A suspended (100)-oriented film, 3.04 nm in thickness, of rhodium metal [Fm-3m] (thickness of 16 atomic planes) was studied in PBEsol on rescaled r2SCAN geometries (remark: not checked against measurements), where its excess energy with respect to bulk at 0 K equals 0.156 eV per atom and its surface excess energy based on nominal area at 0 K equals 2.79 J/m2.
Within r2SCAN+rVV10 with PBEsol's Born charges and ε∞, perovskite KNbO3 ((001) film at 0% biaxial strain, space group R3m, pseudocubic axes a ≤ b, single domain at 0 K and fixed strain) (remark: this method missed its lab check; the cell is polar, so this may be a frozen ferroelectric's response) is found to have a mean static relative permittivity of 42.3, a static k value in the film thickness direction of 41.8, a static k-value in the a direction of 42.5, a static relative permittivity along the b axis of 42.5 and a static k value in the c direction of 41.8.